Computed values

| compound | space group | functional | remark | result |
|---|---|---|---|---|
| La₂Ir₃Pd₂B₄ (lanthanum iridium palladium boride) | Fmmm | DFT-r2SCAN | - | first-neighbor distance r(Ir–B) 2.13 angstrom; first-neighbor distance r(Pd–B) 2.29 angstrom; first-neighbor distance r(La–B) 2.93 angstrom |
| La₂Au₆Sn intermetallic | P3̄m1 | DFT-r2SCAN | - | plasma energy ħω_p 3.81 eV; √⟨v_F²⟩ 5.57 ×10⁵ m/s; ρ0 × λ 21.2 ×10⁻¹⁶ Ω m²; min. plasma freq. 3.01 eV; plasma frequency along the direction where it is highest 4.16 eV; figure of merit ρλ along the optimal transport axis 18.7 ×10⁻¹⁶ Ω m² |
| RhPtGa₃ intermetallic | Immm | DFT-r2SCAN | - | real part of the dielectric constant at a wavelength of 633 nm -4.5; imaginary part of the relative permittivity at 633 nm 18 |
| MgRhPt intermetallic | Imma | DFT-r2SCAN | metallic, and in good metals electrons carry most of the heat | Pugh's ratio B/G 2.27; longitudinal speed of sound 5.01 km/s; shear wave velocity 2.64 km/s; average sound velocity 2.95 km/s; θD 346 K; κ_min 0.89 W/(m·K) |
| Ba₃O₂At₂ | C2/m | r2SCAN+rVV10 | - | electron density-of-states effective mass 0.75 m0; CB effective density of states at room temperature 1.6e+19 cm^-3; energy difference between the first and second conduction bands 0.82 eV; hole effective mass 5.8 m0; hole DOS mass mdh 11 m0; effective density of states for holes at room temperature 9.5e+20 cm^-3 |
| LuAgSe₂ (lutetium silver selenide) | P3̄m1 | DFT-r2SCAN | - | effective mass of electrons in the (001) plane 0.47 m0; effective mass of electrons along the crystallographic c axis 1.7 m0 |
| Au₅Si₂Te₇ | C2 | r2SCAN+rVV10 | - | plasma energy ħω_p 1.99 eV; √⟨v_F²⟩ 3.73 ×10⁵ m/s; ρ0 × λ 50.2 ×10⁻¹⁶ Ω m²; min. plasma freq. 1.55 eV; plasma frequency along the direction where it is highest 2.30 eV; figure of merit ρλ along the optimal transport axis 36.7 ×10⁻¹⁶ Ω m² |
| Ti3V2O9 | C2/c | r2SCAN+U | - | effective mass of electrons 4.40 m0 |
| NaAg₃HfSe₄ (sodium silver hafnium selenide) | P4̄3m | r2SCAN+rVV10 shifted to the HSE06 gap | - | α at 589 nm (direct transitions only) 0.00 per μm; ideal solar cell efficiency for a 0.5 μm thick absorber with direct absorption only 7.4 % |
| ordered TiGe₀.₅Si₀.₅ | P2₁/m | DFT-r2SCAN | - | plasma energy ħω_p 2.23 eV; √⟨v_F²⟩ 3.55 ×10⁵ m/s; ρ0 × λ 36.4 ×10⁻¹⁶ Ω m²; min. plasma freq. 2.10 eV; plasma frequency along the direction where it is highest 2.34 eV; figure of merit ρλ along the optimal transport axis 32.6 ×10⁻¹⁶ Ω m² |
| RbLiZn₃O₄ (rubidium lithium zinc oxide) | Cm | r2SCAN shifted to the HSE06 gap | - | static refractive index n(0) 1.85; electronic part of the relative permittivity (εel) 3.43; refractive index n (λ = 589 nm) 1.90; birefringence Δn at long wavelengths 0.039; 589 nm birefringence 0.047; V-number 23 |
| Y₂Sc₂Sn₂N (yttrium scandium tin nitride) | I4/mmm | DFT-r2SCAN | - | mean imaginary part of the interband dielectric function from 800 to 2500 nm 19 |
| CaCuSn₂ intermetallic | Cmcm | DFT-r2SCAN | - | lightness in the CIE L*a*b* color space 77; a* 0.00; b* (CIELAB color) 1; C* 1 |
| PaPu2Zn6 | R-3m | DFT-r2SCAN | - | Pa 6d electron count per atom (filled states) 3.9; barycentre of the filled part of the Pa 6d band referenced to the Fermi energy -2.72 eV; Pa 5f electron count per atom (filled states) 1.9; barycentre of the filled part of the Pa 5f band referenced to the Fermi energy -1.00 eV; Pu 6d electron count per atom (filled states) 3.5; barycentre of the filled part of the Pu 6d band referenced to the Fermi energy -2.73 eV |
| Sc₅MgAl₃ intermetallic | P6₃/mcm | DFT-r2SCAN | - | d ln M/d ln V 0.57; K 70.6 GPa |
| ordered FrI₀.₂₅Br₀.₇₅ | Cmmm | r2SCAN+rVV10 | - | energy offset between the first and second valence bands 0.00 eV |
| Sr₄MgSi₂N₆ | Fddd | r2SCAN shifted to the HSE06 gap | - | lowest photon energy with direct absorption coefficient α_dir ≥ 1 μm⁻¹ 3.63 eV; calculated E_onset − Eg 0.56 eV; lowest photon energy with direct absorption coefficient α_dir ≥ 10 μm⁻¹ 4.08 eV; α at 589 nm (direct transitions only) 0.00 per μm; ideal solar cell efficiency for a 0.5 μm thick absorber with direct absorption only 0.7 % |
| Sr₃Ca₂Pd₂ intermetallic | C2/m | DFT-r2SCAN | - | abs(CQ) for Pd 50.9 MHz; highest NQR transition frequency for Pd 14.0 MHz |
| Hf₅Ir₆Zn intermetallic | Immm | DFT-r2SCAN | - | ε″ (interband, 0.5 eV) 25; ε″ (interband, 0.75 eV) 22; ε″ (interband, 1 eV) 24; ε″ (interband, 1.25 eV) 22; ε″ (interband, 1.5 eV) 22; ε″ (interband, 2 eV) 19 |
| C₅H₄ClNO₂ | P2₁/c | r2SCAN+rVV10 | - | energy above hull (E_hull) 490 meV/atom; E_coh 4.75 eV per atom; mass per unit volume 1.74 g cm⁻³ |
| Ta₅Fe₄P₄ (tantalum iron phosphide) | I4/m | DFT-r2SCAN | - | N(EF) including spin-orbit coupling 0.48 per eV per atom; spin-orbit-corrected cohesive energy E_coh 6.02 eV per atom |
| La₅NiSn₂ intermetallic | Pbam | DFT-r2SCAN | - | ΔHf -0.65 eV per atom |
| NiV(BO₃)₂ | P1̄ | r2SCAN+U | - | Pugh's ratio B/G 2.03; longitudinal speed of sound 8.44 km/s; shear wave velocity 4.60 km/s; average sound velocity 5.13 km/s; θD 740 K; κ_min 2.3 W/(m·K) |
| KBiSnS₃ (potassium bismuth tin sulfide) | P2₁/m | r2SCAN+rVV10 | - | hole effective mass at 4° from the c axis 0.73 m0; mh* along b 1.7 m0; hole effective mass at 4° from the a* axis 11 m0 |